[PBE+U] orthorhombic titanium niobium oxide TiNbO4 [No. 65], (010) surface plane, 6.8 Å thin film: work function Φ = 3.88 eV
[DFT (PBEsol)] trigonal intermetallic Co2Ni [No. 164], (0001) surface plane, 12.0 Å thin film: work function Φ = 5.29 eV
[DFT (PBEsol)] orthorhombic intermetallic Fe2PtPd [No. 47], (110) surface plane, 6.5 Å thin film: work function Φ = 5.02 eV
[DFT (PBE)] Hf4PtCd [C2/m], (100) surface, 11.5 Å film: work function Φ = 4.16 eV
[DFT (PBEsol)] B27 TiSi, (010) surface plane, 11.0 Å thin film: work function Φ = 4.00 eV
[WC] orthorhombic intermetallic AuCuSn8 [No. 21], (100) surface plane, 12.9 Å thin film: work function Φ = 4.11 eV
[DFT (PBEsol)] monoclinic intermetallic PtNiCu2 [No. 8], (010) surface plane, 7.9 Å thin film: work function Φ = 4.82 eV
[DFT (PBE)] orthorhombic intermetallic CoAl [No. 59], (100) surface plane, 8.0 Å thin film: work function Φ = 4.33 eV
[DFT-LDA] rutile VO2 [P42/mnm], (001) surface, 4.1 Å film: work function Φ = 4.87 eV; vs experiment: VO2 (P21/c): work function = 4.81 eV
[vdW-DF-C09] CoAuAgGa [P4mm], (110) surface, 8.2 Å film: work function Φ = 4.64 eV
[r2SCAN meta-GGA] ReSTe [F-43m], (001) surface, 15.3 Å film: work function Φ = 4.81 eV
[r2SCAN meta-GGA] orthorhombic FeTe2, (010) surface plane, 18.8 Å thin film (remark: doubtful): work function Φ = 4.89 eV